First-principles data

Q: What does DFT (PBEsol) give for perovskite-type BaTiO$_3$ in which zinc replaces 1 of the titanium atoms and lanthanum replaces 2 of the barium atoms in 8 formula units (stress-free monoclinic Cm phase, most stable ordering found, pseudocubic frame with a ≤ b ≤ c) (remark: not checked against measurements; includes local shifts around the defects)?
A: The mean polar displacement of Ti along a is 0.024 Å, the mean polar displacement of Ti along b is 0.099 Å and the mean polar displacement of Ti along c is 0.099 Å.

Task: estimate the r2SCAN+rVV10 result for perovskite SrTiO3 with 6 Ba for Sr and 6 Zr for Ti in 8 formula units (one quasi-random cell, stress-free, space group Cm, pseudocubic axes a ≤ b ≤ c) (remark: not checked against measurements; omits the quantum motion that keeps real SrTiO3 non-polar; includes local shifts around the defects).
Answer: mean polar displacement of Ti along a 0.034 Å, mean polar displacement of Ti along b 0.034 Å and mean polar displacement of Ti along c 0.164 Å

Q: What does r2SCAN+rVV10 give for anatase TiO2 with 1 Nd for Ti and 1 interstitial H in 16 formula units (lowest arrangement found, stress-free, space group Pm, the ideal anatase cell's axes a ≤ b) (remark: not checked against measurements; includes local shifts around the defects)?
A: The mean polar displacement of Ti along a is 0.003 Å, the mean polar displacement of Ti along b is 0.000 Å, the mean polar displacement of Ti along c is 0.012 Å and the ionic polarization from formal charges is 3.2 μC/cm².

Q: What does r2SCAN+rVV10 give for perovskite CaTiO$_3$ with 1 In and 1 Ta both substituting for Ti per 8 formula units (most stable configuration found, fully relaxed, P1 symmetry, pseudocubic a ≤ b ≤ c) (remark: not checked against measurements; includes local shifts around the defects)?
A: The mean polar displacement of Ti along a is 0.018 Å, the mean polar displacement of Ti along b is 0.036 Å and the mean polar displacement of Ti along c is 0.070 Å.

Task: estimate the r2SCAN+rVV10 result for layered perovskite Sr$_4$Ti$_3$O$_{10}$ (Ruddlesden-Popper type) with Pb occupying 4 of the Sr sites in every 2 formula units (most stable ordering found, fully relaxed to zero stress, space group P1, a ≤ b in the undistorted Ruddlesden-Popper cell) (remark: not checked against measurements; its symmetry isn't settled; includes local shifts around the defects).
Answer: mean polar displacement of Ti along a 0.000 Å, mean polar displacement of Ti along b 0.038 Å and mean polar displacement of Ti along c 0.002 Å

Q: What does DFT (PBEsol) give for a perovskite BaTiO$_3$/BaZrO$_3$ (001) superlattice ((3,1) stacking, σ = 0, Pmc2₁, pseudocubic setting, a ≤ b) (remark: not checked against measurements)?
A: The mean polar displacement of Ti along a is 0.154 Å, the mean polar displacement of Ti along b is 0.154 Å and the mean polar displacement of Ti along c is 0.000 Å.

Q: What does DFT (PBEsol) give for perovskite-type SrTiO$_3$ in which barium replaces 2 of the strontium atoms and zirconium replaces 2 of the titanium atoms in 8 formula units (single quasirandom supercell relaxed to zero stress, Cc, pseudocubic axes ordered a ≤ b ≤ c) (remark: not checked against measurements; omits the quantum motion that keeps real SrTiO3 non-polar; includes local shifts around the defects)?
A: The mean polar displacement of Ti along a is 0.069 Å, the mean polar displacement of Ti along b is 0.069 Å and the mean polar displacement of Ti along c is 0.142 Å.

Q: What does DFT (LDA) give for Ruddlesden-Popper Sr5Ti4O13 with 1 Ca for Sr in 2 formula units (stress-free, space group P1, the ideal Ruddlesden-Popper cell's axes a ≤ b) (remark: not checked against measurements; includes local shifts around the defects)?
A: The mean polar displacement of Ti along a is 0.002 Å, the mean polar displacement of Ti along b is 0.013 Å and the mean polar displacement of Ti along c is 0.001 Å.